formula, symmetry, case, method, remark, result, expt.
low-density non-crystalline InGaZnO4 (mass density 4.75 g/cm³), -, "O atom (bonded to 2 In, 1 Ga and 1 Zn; to 1 In, 1 Ga and 1 Zn without the defect; 2.73 Å from the defect) at an O vacancy (charge +2; the missing O was bonded to 2 In and 1 Ga; nearest metals In at 2.2 Å, Ga at 2.3 Å, Zn at 2.8 Å and In at 3.3 Å)", r2SCAN, "not checked against measurements; a learned potential made the glass; includes a lasting rearrangement of the glass; without the cell's charged background, about 0.2 eV higher per unit of positive charge; with the core hole its sign may differ", initial-state oxygen 1s core-electron binding energy minus its mean value in the film without defects -0.09 eV; initial-state O 1s core-level binding energy shift relative to the same atom in the defect-free structure -0.16 eV, -
Cu, Fm-3m, "(331) surface, unreconstructed, vicinal to (111)", PBEsol, not checked against measurements, surface energy 1.86 J m-2, Cu (Fm-3m): mean surface energy 1.72 J/m² (solid at melting point)
(338)[1-10] STGB in C11b WSi2, -, -, r2SCAN, a lower structure may exist, distance from the center of the largest interstitial hole to the nearest nucleus 2.12 Å, -
4H-SiC, P63mc, "B on C's site next to interstitial C, 4H polytype, charge 0, spin 1/2, on the quasi-cubic site of C, about Cs symmetry, nucleus: C with 4 Si at 1.84 to 1.91 Å, 2.62 Å from the atom with the most spin, mean of 2 alike", HSE06, this charge is never the stable one, smallest-magnitude principal value of the ¹³C hyperfine tensor 17.0 MHz; A(¹³C) principal value (second largest in magnitude) 17.2 MHz; A(¹³C) principal value (largest in magnitude) 25.4 MHz; part of the ¹³C hyperfine constant a_iso due to core-electron spin polarization -2.12 MHz, -